Simulation summary

## clean Cu(111) surface, Cl atom (in Cl3Mo; bonded to Mo, and to 2 Cu of the surface) of the adsorbed product of the step MoCl4* → MoCl3* + Cl* (earlier: MoCl5 dissociates at its bond to Cl), surface concentration Γ = 1.14 nm⁻²
r²SCAN on r²SCAN+rVV10 geometries results
remark: the product may have lower forms
initial-state Bader charge of Cl (no core hole): -0.56 e
q_Bader(Cl) with the core hole (hole charge included): -0.04 e
Bader electron gain ΔN of the adsorbate in response to core ionization (overestimates the transferred charge): 0.70

## hydroxylated wurtzite ZnO(0001) surface with 5.6 OH per nm² in bridge sites, Cl atom (bonded to 2 F, and to O of the surface) of intact adsorbed ClF3, surface concentration Γ = 0.92 nm⁻²
r²SCAN on r²SCAN+rVV10 geometries results
remark: the slab has an unscreened polarization field; partly dissociated, with a bond stretched by over 18%; at best metastable, as a reacted form is lower; a bond of the surface opens; less sure, as electrons probably drifted into a level that the hole pulls down
q_Bader(Cl) with the core hole (hole charge included): 1.06 e
Bader electron gain ΔN of the adsorbate in response to core ionization (overestimates the transferred charge): 0.70